Computed values

compound  space group  system  functional  remark  result
Rh  Fm-3m, cubic  fluorine atoms randomly occupying rhodium lattice sites, 2.9 defects per 100 lattice sites  r2SCAN on PBEsol geometries  many defects may have changed form on relaxing  rough share of the projected density of states at the Fermi level (on Rh) 100 %; rough share of the projected density of states at the Fermi level (on F) 0.0 %
Ni(111) with its surface lattice biaxially expanded by 3%  -  -  r2SCAN+rVV10  -  work function 4.82 eV
cleavage of CF₂C(O)CHC(CF)O* into CC(O)CHC(CF₂)O* and F* on the Al/Cu-terminated (101) surface of θ-phase CuAl₂  -  -  optB88-vdW//rev-vdW-DF2  the same calculation in rev-vdW-DF2 missed its lab check  activation barrier from the adsorbed reactant 0.12 eV
α-SiO₂ (cristobalite) (101) functionalized with 4.9 NH₂ groups per nm²  -  etch step (*O)3Si(NH2) + HF(g) + H2O(g) → (*O)2SiF(NH2) + *OH + H2O(g) (HF breaking the Si-O back bond, with H2O as the proton's relay), in-plane cell area of 1.63 nm²  r2SCAN+rVV10  not checked against measurements; a better way to the gas may need less; the surface is metastable, as it has a lower form  desorption energy of the gaseous product 0.68 eV
zinc blende ZnS  -  S on the Zn site (S_Zn), charge +1, Cs but nearly C2v symmetry, local vibrational mode: the 3rd highest of 3, mostly of atoms other than the defect's S, in a phonon gap  r²SCAN  -  share of the mode's kinetic energy (on a nearby S, the higher in share of 2 such) 0.20; share of the mode's kinetic energy (on a nearby S, the lower in share of 2 such) 0.19; share of the mode's kinetic energy (on an S 2.13 Å from the defect's S, the higher in share of 2 such) 0.15; share of the mode's kinetic energy (on an S 2.13 Å from the defect's S, the lower in share of 2 such) 0.14; share of the mode's kinetic energy (on the defect's S) 0.08
decomposition of surface-bound H₂ to 2 surface-bound hydrogen atoms on Ir(111) already carrying 5.8 I per nm²  -  A = 1.03 nm²  harmonic transition-state theory on r2SCAN+rVV10//rev-vdW-DF2  the same calculation in rev-vdW-DF2 missed its lab check on clean surfaces' barriers; no saddle, as the path falls straight to the products  log10 of the backward rate constant in s⁻¹ (300 °C, per site at unit coverages) 5.5; log10 of the reaction probability per collision from the gas (300 °C, if the layer doesn't block it) -0.1
H-containing amorphous SiOCN (11 at.% H, simulated as Si₄₀O₄₀N₁₈C₁₀H₁₄)  -  reaction Si-O + CH3OH → Si-OCH3 + H-O of one molecule with one Si-O bond, in the product structure for one 1.63 Å bond of the attacked SiO4 unit, selected for low transition-state energy, the leaving O bridging 2 Si at an angle of 144°  r2SCAN+rVV10  the glass is a bond-switching model  distance from the attacked Si to the leaving O 3.05 Å; distance from the attacked Si to the molecule's O 1.65 Å; distance from the molecule's O to the transferred H 1.75 Å; distance from the leaving O to the transferred H 0.98 Å
zinc blende CdTe  -  Ag–Na defect pair (Ag_Cd–Na_Cd), charge 0, Cs symmetry, local vibrational mode: the 2nd highest of 4 found about its light atoms, mostly of atoms other than the defect's Na  RPBE at r2SCAN's lattice  may lie within the host's longitudinal optical band  harmonic wavenumber (64-site cell, one k-point) 165 cm-1
gaseous AlCpCl2  -  name: dichloro(cyclopentadienyl)aluminium  G0W0@ωB97X-D3(BJ)//ωB97X-D3(BJ)  not checked against measurements  binding energy of occupied level 14 (counted from the highest, with levels of like energy grouped) 23.6 eV; binding energy of occupied level 15 (counted from the highest, with levels of like energy grouped) 24.1 eV; binding energy of occupied level 16 (counted from the highest, with levels of like energy grouped) 24.5 eV; binding energy of occupied level 17 (counted from the highest, with levels of like energy grouped) 28.4 eV
V_O-2H complex in a-GaZnO with Ga:Zn = 1:5  -  -  HISS  a learned potential made the glass; not checked against measurements  standard deviation over sites of the transition level (+2/0) 0.36 eV; standard deviation over sites of the transition level (+2/0, after any downhill hop at each charge) 0.35 eV
reaction Zn(C2H5)2(g) + 1/4 [CuCl]4(g) → Cu(s) + Zn(C2H5)Cl(g) + 1/2 C2H4(g) + 1/2 C2H6(g)  -  -  ωB97M-V with measured sublimation enthalpies  this method missed its lab check  reaction enthalpy at 298 K -0.98 eV
dissociation of adsorbed Si₂Cl₆ into 2 adsorbed SiCl₃ on the Si-terminated Mo₃Si(110) surface precovered with 8.9 Si per nm²  -  A = 1.35 nm²  RPBE//rev-vdW-DF2  the path may rise further; only an estimate, as no saddle converged; the reactant is unbound in this method, so this means little  activation barrier from the adsorbed reactant 1.03 eV
ZrSi₂  Cmcm, orthorhombic  interstitial Mo (Moᵢ)  r²SCAN  not checked against measurements  solution energy (against bulk Mo) 1.31 eV
gaseous H2NCH2CH2NH2  -  name: ethylenediamine  binary-encounter-Bethe (BEB) theory on G0W0 levels//ωB97X-D3(BJ)  this method missed its lab check  peak total electron-impact ionization cross section 11.4 Å²
MgZnO₂ (Pmc21) with 6.25% of the Zn sites occupied by Al (1.3×10²¹ cm⁻³)  -  ordered alloy phase, periodic dopants in the neutral charge state, undoped r2SCAN lattice vectors, spin-orbit effects omitted  LAK on r2SCAN geometries  not checked against measurements  shift of the valence band edge on doping (aligned at the host's cores) -0.034 eV; spectral weight kept by the valence band edge 88 %; share of the valence band edge on Al 0.0 %; shift of the conduction band edge on doping (aligned at the host's cores) -0.043 eV; spectral weight kept by the conduction band edge 100 %; share of the conduction band edge on Al 1.2 %
fcc Ag  -  Pt–vacancy pair (Pt_Ag–v_Ag), at the energy minimum of the migration path  GGA-PBEsol  a rival form or path lies close; this method missed its lab check  relaxation volume -7.6 Å³
interstitial O near the interface of SiO₂ with Al₀.₂₅Ga₀.₇₅N of either polarity  -  2.4 Å into the Al0.25Ga0.75N from interface 2, the N face, (000-1), of Al0.25Ga0.75N against SiO2, bonded to 2 Al + 2 Ga at charge +2, bonded to 2 Al + 1 Ga at charge -2  HSE  one site in one model  net spin moment (charge state -2) 0.00 μB; length of the O atom's shortest bond, to Ga (charge state -2) 1.818 Å; intrinsic atomic orbital (IAO) charge of the O atom (charge state -2) -0.87 e
first intermediate in the aqueous cleavage of the Si-Sb bond of SiH2(OH)-SbH2 (a cluster model of antimony-doped silicon) by NH2O⁻  -  3 further explicit waters, etchant at 1 mol/L, associative path; at this point: adduct  B3LYP-D4/C-PCM  -  Si-Sb distance (bond to the leaving group) 3.061 Å
(111) surface of germanium with one H atop every top-layer Ge atom  -  etch step (*Ge)3Ge(NH2) + HF(g) → (*Ge)2GeF(NH2) + *GeH (HF breaking the Ge-Ge back bond), cell area 1.25 nm²  r2SCAN+rVV10  -  length of the new Ge-F bond in the product 1.78 Å; length of the new Ge-H bond in the product 1.54 Å
reaction SiH2I2* → SiH2I* + I* on Si-terminated PtSi(011) (axes b < a < c) precovered with 4.4 PF3 per nm²  -  A = 1.58 nm²  r2SCAN+rVV10//rev-vdW-DF2  not checked against measurements; the layer rearranges into a lower form than its reference; an adsorbed state may be short-lived; the surface itself rearranges; the layer rearranges into a higher form than its reference, and a lower one may exist; the layer has a lower arrangement that the search missed; the search may have missed a lower arrangement of the layer  reaction energy (each species adsorbed separately) -0.73 eV
amorphous In-Zn oxide (In:Zn = 1:3)  -  O atom (bonded to 4 Zn; 1.87 Å from the defect) at an O vacancy (charge +2; the missing O was bonded to 4 Zn; nearest metals Zn at 1.5 Å, Zn at 1.9 Å, Zn at 2.8 Å, Zn at 2.9 Å and Zn at 3.0 Å)  LAK on r2SCAN geometries  such values missed their lab check; a learned potential made the glass; includes a lasting rearrangement of the glass  quadrupole coupling C_Q of ¹⁷O -2.40 MHz
SiO₂/relaxed Si₀.₇₅Ge₀.₂₅(001)  -  Ge atom (bonded to 3 Si at 2.38 to 2.48 Å; 0.0 Å from the defect's centre; 0.4 Å into the Si0.75Ge0.25 from the interface) at a Ge dangling bond (backed by three Si) (charge -1; 0.4 Å into the Si0.75Ge0.25 from the interface) in a stack  r2SCAN ΔSCF on HSE06 geometries  atoms' shifts narrowly missed their lab check; one small model of the interface; the alloy is an ordered stand-in  core-level Ge 2p binding-energy shift (relative to the same atom without the defect) -1.57 eV
Si_2O≡Si dangling bond near the Si(001)/Al₂O₃ interface  -  0.6 Å into the Si from interface 1, the upper (001) face of Si against Al2O3, total charge +1, reaction: Si-H → bare Si + H in a nearby bond  r²SCAN  one path at one site in one model; only H's modes are counted; the same calculation in HSE06 missed its lab check  zero-point correction to the forward barrier (with hydrogen) -0.071 eV; zero-point correction to the forward barrier (with deuterium) -0.050 eV; zero-point correction to the reverse barrier (with hydrogen) -0.069 eV; zero-point correction to the reverse barrier (with deuterium) -0.049 eV; zero-point correction to the reaction energy (with hydrogen) -0.002 eV; zero-point correction to the reaction energy (with deuterium) -0.001 eV
bare hexagonal La2O3(0001)  -  surface O atom (bonded to 2 La, and to C of the adsorbate; 1.6 Å above the adsorbate-free surface's top heavy atom) beside reacted hexafluorobutadiene (split into 3 × F (on La) and C4F3 (on La and O)), coverage 0.83 per nm²  r2SCAN ΔSCF on r2SCAN+rVV10 geometries  its lab check passed, but had no case like this; the substrate's O line converged slowly; other products may be lower; a little less sure, as it converged slowly  core-level O 1s binding-energy shift (relative to the substrate's own line) 4.61 eV; final-state (screening) part of the O 1s shift (relative to the substrate's own line) 1.41 eV
C  Fd-3m  Ge on C's site next to N on C's site, charge 0, spin 1/2, about Cs symmetry, nucleus: Ge with 1 N at 1.73 Å and 3 C at 1.77 to 1.79 Å, part of the defect, 2.69 Å from the atom with the most spin  r2SCAN on HSE06 geometries  -  quadrupole coupling eQVzz/h of ⁷³Ge -52.4 MHz; net spin on the atom (in its Voronoi cell) 0.001 electrons
H_i in the interfacial region of GeO₂ on Ge(001)  -  2.5 Å into the Ge from interface 2, bonded to 1 O at charge +1, bonded to 1 Ge at charge -1, Fermi level at the VBM of Ge, against H2 molecules  HSE  one site in one model; includes a wider rearrangement of the stack; not converged with the cell's size; its depth differs with its charge; not checked against measurements  formation energy (charge +1) 1.00 eV
amorphous phase of In-Ga-Zn-O with 2:3:1 cation stoichiometry  -  O atom (bonded to 1 In and 2 Ga at 1.83 to 2.13 Å) (the lower in coupling of 2 such), undefected host, quenched structure no. 7  r²SCAN  such values missed their lab check; a learned potential made the glass  quadrupole coupling C_Q of ¹⁷O 4.56 MHz; field-gradient asymmetry η 0.34
initial complex of WH₃Br₂ with AlH₃ on the gas-phase ligand-exchange pathway to WH₄Br + AlH₂Br  -  spin doublet  ωB97M-V//ωB97X-D3(BJ)  not checked against measurements; strong spin-orbit coupling is left out  enthalpy at 298 K relative to the separated reactants -152.7 kJ/mol
gas-phase conversion of SnH₃Cl to SnH₄ via protonolysis by H₂ with release of HCl  -  -  r2SCAN-D4//ωB97X-D3(BJ)  the same calculation in ωB97M-V missed its lab check on activation energies  activation enthalpy at 298 K (from separated reactants, singlet path) 174.3 kJ/mol
bare Si(111) reconstructed 2×2 with adatoms and rest atoms  -  surface Si atom (bonded to 3 Si, and to Hf of the adsorbate; 1.0 Å below the adsorbate-free surface's top heavy atom) beside intact adsorbed HfCl4, at a coverage of 0.65/nm²  r2SCAN+rVV10  the real surface's full reconstruction is left out; partly dissociated, with a bond stretched by over 18%; at best metastable, as a reacted form is lower  shortest bond length Si-Si 2.34 Å; longest bond length Si-Si 2.36 Å; bond length Si-Hf (to the adsorbate) 2.73 Å
a-In-Ga-O (cation ratio In:Ga = 1:5)  -  Ga atom (bonded to 4 O at 1.85 to 1.91 Å), undefected host, quenched structure no. 5  HSE06 on r2SCAN geometries  such values missed their lab check; a learned potential made the glass  quadrupole coupling C_Q of ⁷¹Ga 20.1 MHz
zircon-type HfSiO₄  -  Co-on-Hf substitution (Co_Hf), charge +1, spin 3, about C1 symmetry, nucleus: Co with 5 O at 1.93 to 2.13 Å, part of the defect and with the most spin  PBEsol on HSE06 geometries  transition-metal guests' couplings missed their lab check; a lower, rearranged state exists; the ground state is unsure; the orbital term is left out, and may be large  isotropic ⁵⁹Co hyperfine coupling a -94.5 MHz; axial ⁵⁹Co hyperfine coupling b (A∥ = a + 2b) 10.4 MHz